Computed values

transition-state theory on HSE06-D3(BJ)//r2SCAN+rVV10 predicts that Mo(CO)6 adsorbed on a full inhibitor layer of hexafluoroacetylacetone (enol) (bound by Hhfac + NH2* → C5HO2F6* + NH3; 1.7 per nm²), less one molecule per cell, on a-Si3N4 with an areal density of 4.3 per nm² for NH2 and 4.3 per nm² for NH (surface cell area 1.16 nm², p = 10 Pa) (remark: not checked against measurements; one patch of a glass that a learned potential made; the slab has a lower form; with estimated vibrations) has a log10 of the fractional coverage of physisorbed or chemisorbed intact molecules in equilibrium with the gas at 250 °C, not counting reactions of -6.3.
transition-state theory on rev-vdW-DF2//r2SCAN+rVV10 gives (tert-butylimido)tris(dimethylamido)tantalum adsorbed on a full inhibitor layer of aniline (bound by aniline → C6H6N* + ½ H2; 2.0 per nm²) on bare W(110) (1.48 nm² cell, gas at 10 Pa) (remark: not checked against measurements; with estimated vibrations) a log10 of the fractional coverage of physisorbed or chemisorbed intact molecules in equilibrium with the gas at 250 °C, not counting reactions of -7.6.
transition-state theory on HSE06-D3(BJ)//r2SCAN+rVV10 predicts that MoF6 adsorbed on a full inhibitor layer of bis(dimethylamino)dimethylsilane (bound by SiMe2(NMe2)2 + H* → SiC4H12N* + C2H7N; 2.1 per nm²) on amorphous SiO2 with 4.1 OH/nm² (surface cell area 1.45 nm², p = 10 Pa) (remark: not checked against measurements; its electronic state is in doubt; one patch of a glass that a learned potential made; the slab has a lower form; with estimated vibrations) has a log10 of the fractional coverage of physisorbed or chemisorbed intact molecules in equilibrium with the gas at 400 °C, not counting reactions of -8.5.
transition-state theory on r2SCAN+rVV10 gives HCOOH adsorbed on Ru (0001), bare (surface cell area 1.01 nm², p = 10 Pa) a log10 of the fractional coverage of physisorbed or chemisorbed intact molecules in equilibrium with the gas at 250 °C, not counting reactions of -3.1.